| formula | symmetry | functional | result |
|---|---|---|---|
| Y8Ge5P | #82 | r2SCAN meta-GGA | mean Bader charge (Y) 1.60 e; mean Bader charge (Ge) -2.16 e; mean Bader charge (P) -2.03 e |
| HfZrPt2 | Amm2 | r2SCAN meta-GGA | states at the Fermi level 0.38 per eV per atom |
| Rh2AuZn9 | #123 | r2SCAN meta-GGA | unscreened plasma energy of free electrons 5.86 eV; least unscreened plasma energy over polarisations 4.38 eV; lowest plasmon 14.30 eV; plasmonic quality −ε1/ε2 at 633 nm 0.73; sunlight absorbed by an opaque piece 29 %; daylight through a 10 nm film 31 % |
| RbPb2Ta3O10 | #123 | r2SCAN shifted to the HSE06 gap | refractive index at long wavelengths 2.13; electronic permittivity 4.55; refractive index at 589 nm 2.19; birefringence at long wavelengths 0.014; birefringence at 589 nm 0.007; Abbe number 28 |